Formula	Space group	Theory	Remark	E_mix (ref. ScRhGe and ScAgGe, both P-62m) [meV atom⁻¹]
Sc3AgRh2Ge3	Amm2, #38	DFT-PBEsol	doubtful: the cell and its end members may not have kept one structure	27.00